| crystal | space group | system | method | remark | result |
|---|---|---|---|---|---|
| wurtzite AlN | P63mc | Ir on Al's site, in its lowest form at each charge | DD-r2SCAN | not checked against measurements | relaxation volume ΔV_rel of the +1 charge state, Fermi energy at the valence band edge 4.2 Å³; relaxation volume (charge state +1, electron reservoir at the CBM) 11.2 Å³; slope of defect formation energy vs. (001) biaxial tensile strain, charge state +1, Fermi level at VBM -87 meV/%; lowest slope of formation energy vs. tensile strain among defect orientations, uniaxial stress along [100], charge +1, Fermi level at the valence band maximum -52 meV/%; maximum strain derivative of the defect formation energy over orientations, uniaxial tension along [100], charge state +1, Fermi level at the VBM 12 meV/% |
| indium gallium zinc oxide | P2/m, No. 10 | Ti replacing Ga (Ti_Ga), ordered-cation model, ground-state structure for each q | r2SCAN | not checked against measurements | relaxation volume ΔV_rel of the +1 charge state, Fermi energy at the valence band edge 4.5 Å³; relaxation volume (charge state +1, electron reservoir at the CBM) 7.6 Å³; slope of defect formation energy vs. (001) biaxial tensile strain, charge state +1, Fermi level at VBM 73 meV/%; strain derivative of the defect formation energy under uniaxial tension along [100], charge state +1, Fermi level at the VBM 19 meV/% |
| zirconium(IV) silicate | I41/amd, No. 141 | H–vacancy complex (H_i–V_Zr), lowest-energy structure taken separately for each charge | HSE06 | not checked against measurements | relaxation volume ΔV_rel of the -3 charge state, Fermi energy at the valence band edge 9.9 Å³; relaxation volume (charge state -3, electron reservoir at the CBM) -3.3 Å³; slope of defect formation energy vs. (001) biaxial tensile strain, charge state -3, Fermi level at VBM -104 meV/%; lowest slope of formation energy vs. tensile strain among defect orientations, uniaxial stress along [100], charge -3, Fermi level at the valence band maximum -58 meV/%; maximum strain derivative of the defect formation energy over orientations, uniaxial tension along [100], charge state -3, Fermi level at the VBM -42 meV/% |
| monoclinic hafnium(IV) oxide | P21/c, No. 14 | Ru replacing Hf (Ru_Hf), lowest-energy structure taken separately for each charge | r2SCAN | not checked against measurements | relaxation volume ΔV_rel of the +1 charge state, Fermi energy at the valence band edge -2.6 Å³; relaxation volume (charge state +1, electron reservoir at the CBM) -1.8 Å³ |
| B20 cobalt monosilicide | - | Co-site vacancy (V_Co) | PBEsol | not checked against measurements | relaxation volume -2.8 Å³; slope of the defect formation energy versus biaxial strain in the (001) plane (tensile positive) 51 meV/%; strain derivative of the defect formation energy under uniaxial tension along [100] 18 meV/% |
| HfSiO4 | I41/amd | vacancy of Hf next to a vacancy of O, in its lowest form at each charge | DD-r2SCAN | not checked against measurements | relaxation volume ΔV_rel of the -3 charge state, Fermi energy at the valence band edge 8.1 Å³; relaxation volume (charge state -3, electron reservoir at the CBM) -3.5 Å³ |
| wolfram | Im-3m, No. 229 | substitutional Ru (Ru_W) | PBEsol | this method missed its lab check | relaxation volume -1.9 Å³; slope of the defect formation energy versus biaxial strain in the (110) plane (tensile positive) 45 meV/%; strain derivative of the defect formation energy under uniaxial tension along [100] 17 meV/% |
| ordered Hf0.5Zr0.5O2 | Pc, No. 7 | vacancy–vacancy complex (V_O–V_O), ordered phase of the alloy, minimum-energy defect configuration at each q | DD-r2SCAN | not checked against measurements | relaxation volume ΔV_rel of the -2 charge state, Fermi energy at the valence band edge 0.3 Å³; relaxation volume (charge state -2, electron reservoir at the CBM) -4.0 Å³; slope of defect formation energy vs. (001) biaxial tensile strain, charge state -2, Fermi level at VBM 44 meV/%; strain derivative of the defect formation energy under uniaxial tension along [100], charge state -2, Fermi level at the VBM 95 meV/% |
| diamond cubic elemental silicon | Fd-3m, No. 227 | interstitial Zr (Zr_i), lowest-energy structure taken separately for each charge | HSE06 | the spin is unsure | relaxation volume ΔV_rel of the +2 charge state, Fermi energy at the valence band edge 17.9 Å³; relaxation volume (charge state +2, electron reservoir at the CBM) 12.2 Å³; slope of defect formation energy vs. (001) biaxial tensile strain, charge state +2, Fermi level at VBM -137 meV/%; lowest slope of formation energy vs. tensile strain among defect orientations, uniaxial stress along [110], charge +2, Fermi level at the valence band maximum -70 meV/%; maximum strain derivative of the defect formation energy over orientations, uniaxial tension along [110], charge state +2, Fermi level at the VBM -59 meV/% |
| alpha-quartz silicon(IV) oxide | P3221, No. 154 | H–vacancy complex (H_i–V_O), lowest-energy structure taken separately for each charge | DD-r2SCAN | not checked against measurements | relaxation volume ΔV_rel of the +1 charge state, Fermi energy at the valence band edge -6.8 Å³; relaxation volume (charge state +1, electron reservoir at the CBM) 13.9 Å³; slope of defect formation energy vs. (001) biaxial tensile strain, charge state +1, Fermi level at VBM 25 meV/%; lowest slope of formation energy vs. tensile strain among defect orientations, uniaxial stress along [100], charge +1, Fermi level at the valence band maximum -25 meV/%; maximum strain derivative of the defect formation energy over orientations, uniaxial tension along [100], charge state +1, Fermi level at the VBM 49 meV/% |
| monoclinic zirconium(IV) oxide | - | Ni replacing Zr (Ni_Zr), lowest-energy structure taken separately for each charge | r2SCAN | not checked against measurements | relaxation volume ΔV_rel of the -1 charge state, Fermi energy at the valence band edge -1.5 Å³; relaxation volume (charge state -1, electron reservoir at the CBM) -1.6 Å³ |
| 3C-carborundum | - | Be replacing Si (Be_Si), lowest-energy structure taken separately for each charge | r2SCAN | not checked against measurements | relaxation volume ΔV_rel of the -2 charge state, Fermi energy at the valence band edge -0.4 Å³; relaxation volume (charge state -2, electron reservoir at the CBM) 0.5 Å³; slope of defect formation energy vs. (001) biaxial tensile strain, charge state -2, Fermi level at VBM 8 meV/%; strain derivative of the defect formation energy under uniaxial tension along [110], charge state -2, Fermi level at the VBM 4 meV/% |
| alpha-moly disilicide | - | Ag replacing Mo (Ag_Mo) | PBEsol | not checked against measurements | relaxation volume 5.7 Å³; slope of the defect formation energy versus biaxial strain in the (001) plane (tensile positive) -162 meV/%; strain derivative of the defect formation energy under uniaxial tension along [100] -60 meV/% |
| ruthenium monosilicide | Pm-3m, No. 221 | Ge replacing Ru (Ge_Ru) | r2SCAN | - | relaxation volume in a 216-site supercell 6.8 Å³; distance from the point-defect atom to the closest silicon atom 2.60 angstrom; Q_Bader(Ge), defect atom -0.13 e |
| wurtzite zinc monoxide | P63mc, No. 186 | Ge replacing Zn (Ge_Zn), lowest-energy structure taken separately for each charge | r2SCAN | not checked against measurements | relaxation volume ΔV_rel of the +2 charge state, Fermi energy at the valence band edge 6.5 Å³; relaxation volume (charge state +2, electron reservoir at the CBM) 9.8 Å³; slope of defect formation energy vs. (001) biaxial tensile strain, charge state +2, Fermi level at VBM -88 meV/%; strain derivative of the defect formation energy under uniaxial tension along [100], charge state +2, Fermi level at the VBM -23 meV/% |
| magnesium monoxide | Fm-3m, No. 225 | Tc replacing Mg (Tc_Mg), lowest-energy structure taken separately for each charge | r2SCAN | not checked against measurements | relaxation volume ΔV_rel of the +1 charge state, Fermi energy at the valence band edge 3.3 Å³; relaxation volume (charge state +1, electron reservoir at the CBM) 13.1 Å³ |